Cr2OSI2 (Pmm2); LDA; largest atomic spin magnetic moment 3.234 μB
tetragonal Sr₃HfTi₂O₉ (P4/mmm); PBE; average electron effective mass 0.65 m0
ferroelectric LiNbO₃ (R3c); PBE; theoretical minimum direct band gap 3.577 eV [experiment: smallest direct gap 4.3 eV (single crystal, 298 K, direct transition)]
GeBiSbTe4, sheet; PBE; formation energy -0.13 eV atom⁻¹
trigonal Zn₂PI (P3m1); MACE-MPA-0+D3(BJ) (machine-learned potential); bulk modulus K 39 GPa
tetragonal Tb₂Ni₆Ge₅ (I4/mmm); PBE; volume 15.6 Å^3/atom
trigonal Cd₃SSe₂ (P-3m1); AM05 (remark: doubtful); DOS within ~0.2 eV of EF 0.280 states/eV per atom
In2PAs (P3m1); r²SCAN+D3(BJ) (remark: doubtful: the gap is so narrow that the bands may be inverted); average electron effective mass 0.03 m0
Y3InGa2N6 (P3m1); PBEsol; average electron effective mass 0.19 m0
Ga2BAs3 (P3m1), +1.2% biaxial strain in the (10-10) plane; PBE+D3; volume 20.6 Å^3/atom
orthorhombic ordered PbZr₀.₅Ti₀.₅O₃ (Imm2); PBEsol; formation energy -2.47 eV atom⁻¹
monoclinic ordered Sn₀.₅Ge₀.₅Se₂ (P2₁/c), uniaxial strain ∥ [010]: -0.8%; PW91 (remark: doubtful); DOS within ~0.4 eV of EF 0.214 states/eV per atom
orthorhombic WO₃ (Cmcm), uniaxial strain ∥ [001]: +3.6%; r2SCAN; average electron effective mass 0.33 m0 [experiment: unstrained WO3 (P21/c): electron mass 0.9 m_e (298 K, approximate value)]
trigonal Cd₂ZnTe₃ (P3m1); HSE06@PBE; theoretical minimum direct band gap 1.491 eV
hexagonal YNb (P-6m2); PET-OMAD-S (machine-learned potential); volume 22.6 Å^3/atom
ilmenite-type MnGeO₃ (R-3), +1.6% (0001) biaxial strain; PBEsol; magnetization M 0.00 Bohr magnetons per atom